First-principles data

Formula; Space group; Case; Method; Remark; Result
La,Si-codoped polar orthorhombic (Pca2_1) HfO2 with La on 6.25% and Si on 3.12% of the cation sites and compensating vacancies on 1.56% of the O sites; -; no applied stress, random alloy modelled by one Hf29La2SiO63 SQS, single-domain, axis convention: 1 the longest axis, 3 parallel to P on the fluorite-referenced branch; HSE06; "not checked against measurements; a more distorted form of the stress-free polar phase is lower"; "piezoelectric strain coefficient d33 -1.5 pm/V; piezoelectric strain coefficient d31 -4.7 pm/V; piezoelectric strain coefficient d32 -1.2 pm/V; piezoelectric strain coefficient d15 -3.0 pm/V; piezoelectric strain coefficient d24 7.4 pm/V; film piezoelectric modulus d33,f under substrate clamping, along c -3.20 pm/V"
In-Ga-Zn oxide (amorphous, 1:3:2 metal atomic ratio); -; "O atom (neighbours Ga at 1.87 Å (which has 5 O), Ga at 1.90 Å (4 O), Zn at 1.98 Å (4 O); 3.96 Å from the defect) at an O vacancy (charge +2; the missing O was bonded to 1 In, 1 Ga and 1 Zn; nearest metals In at 2.2 Å, Ga at 2.5 Å, Zn at 2.7 Å, Zn at 3.0 Å and Ga at 3.8 Å), convolved with a 1 eV broadening function, energies calibrated on the observed peak of ZnO"; r2SCAN with half a core hole; "such values missed their lab check; a learned potential made the glass; includes a lasting rearrangement of the glass"; "O K-edge absorption onset at a cross section of 0.25 Mb 532.45 eV; normalized first moment of the O K-edge XAS spectrum over 528–548 eV 539.18 eV; energy of the 1st of 4 peaks in the oxygen K-edge X-ray absorption spectrum 535.1 eV; O K-edge NEXAFS peak energy (2nd peak out of 4) 536.6 eV; energy of the 3rd of 4 peaks in the O K-edge XAS spectrum 539.7 eV; oxygen K-edge absorption peak energy (4th of 4 peaks) 541.5 eV"
adsorbate-free β-Mo2N(001); -; "surface N atom (bonded to 6 Mo; 2.3 Å below the surface's top heavy atom; one of 8 alike)"; r2SCAN+rVV10; -; "minimum N–Mo bond length 1.99 angstrom; d_max(N–Mo) 2.14 angstrom"
amorphous In-Ga-Zn oxide (In:Ga:Zn = 1:3:6); -; "O atom (bonded to 1 In and 3 Zn; to 1 In and 2 Zn without the defect; 2.60 Å from the defect) at an O vacancy holding one H (charge -1; as H on metal; the missing O was bonded to 1 Ga and 2 Zn; nearest metals Ga at 1.5 Å, Zn at 1.7 Å, Zn at 1.8 Å, Zn at 2.7 Å and Ga at 3.3 Å)"; LAK on r2SCAN geometries; "such values missed their lab check; a learned potential made the glass; metals trap two of the electrons, and in HSE06 such forms are almost never as stable as charge +1"; ¹⁷O quadrupole coupling constant (C_Q) 2.18 MHz
clean NiAl(110) surface; -; "C atom (in CO; bonded to O, and to Ni of the surface) of reacted COS (split into CO (on Ni) and S (on Al and Ni)), 1.08 nm⁻² coverage"; r2SCAN on r2SCAN+rVV10 geometries; other products may be lower; "net Bader charge of the carbon atom in the ground state 0.89 e; Bader charge of C with the core hole (hole charge included) 0.20 e; gain in QTAIM electron population of the adsorbate due to the core hole (exaggerates the charge transfer) 1.10"
ZrPtAl; P-62c; r2SCAN structure; r2SCAN with spin–orbit coupling + Boltzmann transport with a constant mean free path; not checked against measurements; "transverse orbital magnetoresistance ratio averaged over three axes for field times mean free path of 100 T nm 2.6 %; transverse orbital magnetoresistance ratio averaged over three axes for field times mean free path of 1000 T nm 75 %; longitudinal orbital magnetoresistance Δρ/ρ at Bℓ = 100 T nm, averaged over three axes 0.91 %; longitudinal orbital magnetoresistance Δρ/ρ at Bℓ = 1000 T nm, averaged over three axes 16 %"
CH3CHO adsorbed at the Ni-terminated (100) face of δ-Ni2Si, with axes b < a < c; -; -; optB88-vdW//rev-vdW-DF2; the same calculation in rev-vdW-DF2 missed its lab check on binding energies; "harmonic Gibbs free energy of adsorption at 10 Pa and 200 °C 0.25 eV; harmonic Gibbs free energy of adsorption at 10 Pa and 300 °C 0.50 eV; harmonic Gibbs free energy of adsorption at 10 Pa and 400 °C 0.74 eV"
gaseous InH2Cl; -; name: chlorodihydridoindium; ωB97M-V//ωB97X-D3(BJ); -; "Cl(3p) character of the hole left by vertical ionisation 67 %; H(1s) character of the hole left by vertical ionisation 28 %; hole-orbital RMS radius (vertical ionisation) 1.9 angstrom"
Ru; P63/mmc; substitutional Mg solute on the Ru site at the (0001) growth fault (I1); r2SCAN; "this method missed its lab check; the reference site may not be converged"; change in fault energy per 1% of sites, estimated for a dilute random solid solution -17.2 mJ/m²
Mo-on-Mo(110) thermal ALD (pulse sequence: Mo(acac)3, O2, H2); -; doses: 10 Pa for 2 s then 100 Pa for 10 s then 100 Pa for 10 s, with 5 s purges, acac: acetylacetonate; a mean-field microkinetic model on rev-vdW-DF2 (worse than guessing on published processes); "this model missed its lab check; the precursor already loosens a ligand as it lands; the model has no sink for the precursor's carbon, so any that stays limits growth; saturation is unsure, as dense layers rebuild the surface; no growth of Mo, with solid MoO2 favoured; that may be false, as this functional puts deposition too far uphill"; "net GPC (Mo, 100 °C) 0.00 atoms/nm²; net GPC (Mo, 200 °C) 0.00 atoms/nm²; net GPC (Mo, 300 °C) 0.00 atoms/nm²"
B at the Mo(110)/TiN(111) coincidence interface with N-terminated TiN; -; energetically preferred interstitial site, solute coverage of one atom per 0.98 nm², surface unit cells matched 14:13, relative rotation 0.8°, 0.2% and -2.7% strain on TiN; r2SCAN; "not checked against measurements; an idealized interface, with no sites tried inside the TiN"; solute segregation energy, referenced to an interstitial site in bulk Mo (negative values favour segregation) -1.64 eV
CCHCHCHCO adsorbed on Pt(111); -; -; rev-vdW-DF2; -; "q_Bader(ads) -0.15 e; adsorption-induced work function shift Δφ for a surface area of 1.29 nm² per adsorbate -0.49 eV; harmonic ν_max of the adsorbate 3055 cm-1"
amorphous InGaZnO4 of low density (4.75 g/cm³); -; O atom (neighbours Ga at 1.80 Å (which has 4 O), Zn at 1.91 Å (4 O), In at 2.10 Å (5 O)), defect-free, quenched sample 2, 1 eV broadening, energy scale calibrated to ZnO's measured peak; LAK with a full core hole on r2SCAN geometries; "such values missed their lab check; a learned potential made the glass"; "O K-edge absorption onset at a cross section of 0.25 Mb 531.82 eV; normalized first moment of the O K-edge XAS spectrum over 528–548 eV 538.64 eV; energy of the 1st of 2 peaks in the oxygen K-edge X-ray absorption spectrum 533.8 eV; O K-edge NEXAFS peak energy (2nd peak out of 2) 544.9 eV"
o-HfO2; Pca21; point defect F_O, charge 0, spin 1/2, on the O site with 3 Hf at a mean 2.10 Å, about C1 symmetry, nucleus: Hf with 6 O at 2.06 to 2.38 Å and 1 F at 2.19 Å, with the most spin; DD-PBE0 on HSE06 geometries; "hardly checked against measurements for such a metal; this charge is never the stable one; the electron may be partly the host's own; the orbital term is left out, and may be large; the isotropic part lacks core polarization"; "¹⁷⁷Hf Fermi contact hyperfine interaction -7.31 MHz; dipolar ¹⁷⁷Hf hyperfine coupling constant T (A∥ = a_iso + 2T) 6.77 MHz"
the first transition state in the aqueous cleavage of the Si-O bond of Si(OH)3-OSi(OH)3 (a cluster model of SiO2) by HF; -; "3 further explicit waters, etchant at 1 mol/L, associative path; at this point: Si-F forms"; ωB97M-V/SMD//B3LYP-D4; -; "Wiberg bond index (WBI) for the Si-O bond to the departing group 0.69; q_IAO(central Si) 1.93 e; IAO charge on the leaving O -1.02 e; WBI of the forming Si–F bond 0.21"
Cu; Fm-3m; freestanding 1.24-nm-thick (111)-oriented thin film, slab of 6 atomic layers, ordered O adlayer (9 atoms/nm²) on the top surface; r2SCAN; magnetic here, unlike the bulk, perhaps spuriously; "relaxed interlayer distance between layers 1 and 2 from the top 2.105 angstrom; relaxed interlayer distance between layers 2 and 3 from the top 2.064 angstrom; relaxed interlayer distance between layers 3 and 4 from the top 2.074 angstrom"